First-principles data

Calculations on the zirconium tin selenide Zr2Sn3Se10 [C2/m, #12] (+1% equibiaxial strain in (100)) with LDA (remark: doubtful) yield a near-Fermi-level density of states (DOS, window half-width ≈ 0.4 eV) of 0.266 states/eV per atom. With r²SCAN, we obtain for ordered SnS0.25Se0.25Te0.5 [Pm, #6] an atomic volume of 30.5 Å³ per atom. With MACE-MPA-0 (machine-learned potential), we obtain for the barium cobalt bismuth oxide BaCo2Bi2O [P4/mmm, #123] a polycrystalline shear modulus in the Voigt-Reuss-Hill approximation of 10.83 GPa, a VRH Young's modulus of 30.39 GPa, an elastic tensor component C11 of 78.59 GPa, an elastic tensor component C12 of 51.23 GPa, an elastic tensor component C13 of 37.33 GPa and an elastic tensor component C33 of 68.19 GPa. With LDA, we obtain for Cu4SnSiO8 [P2/m] (+3% biaxial strain in the (001) plane) (remark: doubtful: the average over energy may be far from the value at the Fermi level itself, and can even change the other way) a near-Fermi-level density of states (DOS, window half-width ≈ 0.4 eV) of 0.579 states/eV per atom. With GFN1-xTB (tight binding), we obtain for the niobium tungsten sulfide NbW3S8 [Imm2, #44] an atomic volume of 16.9 Å³ per atom. Calculations on intermetallic AuMn [Pm-3m, #221] with GGA-PBEsol yield a D_calc of 13.55 g/cm^3, a mean NN distance of 2.717 Å, a cell parameter a of 3.137 Å and a mean bond length between the Au site and its 12 nearest neighbours of 2.857 Å. In experiments on AuMn (Pm-3m), a = 3.255 Å (β, CsCl type). With PW91, we obtain for NbAsI [P-6m2] (on the lattice of NbPI) a near-Fermi-level density of states (DOS, window half-width ≈ 0.2 eV) of 1.218 states/eV per atom. Calculations on the scandium indium nitride Sc5InN6 [P-3m1, #164] with PET-OMAD-S (machine-learned potential) (remark: without LO-TO splitting) yield a highest-frequency Γ mode without LO–TO splitting of 642 cm^-1.